First-principles data

- C10H8BF2N2 [P-1]: PET-MAD-S 1.6+D3(BJ) (machine-learned potential) (remark: without LO-TO splitting) highest-frequency Γ mode without LO–TO splitting 3182 1/cm
- ZrRhAs [P4/nmm]: DFT-PBEsol (remark: without LO-TO splitting) highest-frequency Γ mode without LO–TO splitting 251 1/cm
- HfRuBr6 [P-31m]: rev-vdW-DF2 (remark: without LO-TO splitting) highest-frequency Γ mode without LO–TO splitting 246 1/cm
- Ce4Pt3Au [Pmm2]: PET-OMat-S (machine-learned potential) (remark: without LO-TO splitting) highest-frequency Γ mode without LO–TO splitting 135 1/cm
- LuAuPd4 [F-43m]: DFT-PBEsol (remark: without LO-TO splitting) highest-frequency Γ mode without LO–TO splitting 324 1/cm
- Al2PAs [Pmn2_1], uniaxial [010] strain of +2.4%, laterally clamped: DFT-PBEsol (remark: without LO-TO splitting) highest-frequency Γ mode without LO–TO splitting 426 1/cm
- TiPtS2Se2 [P-3m1]: rVV10 (remark: without LO-TO splitting) highest-frequency Γ mode without LO–TO splitting 318 1/cm
- Hf3V2C3N2 [I4/mmm]: SevenNet-0 (machine-learned potential) (remark: without LO-TO splitting) highest-frequency Γ mode without LO–TO splitting 711 1/cm
- Zr2I5F [Amm2]: rVV10 (remark: without LO-TO splitting) highest-frequency Γ mode without LO–TO splitting 419 1/cm
- UAu2 [P6/mmm]: DFT-PBEsol (remark: not the ground state; without LO-TO splitting) highest-frequency Γ mode without LO–TO splitting 147 1/cm
- BaCaZn2 [R3m]: DFT-PBEsol (remark: without LO-TO splitting) highest-frequency Γ mode without LO–TO splitting 177 1/cm
- La2NiCu [P21/m]: SevenNet-0 (machine-learned potential) (remark: doubtful: it relaxed to a cell whose proportions differ from the given one's by over 8%; without LO-TO splitting) highest-frequency Γ mode without LO–TO splitting 111 1/cm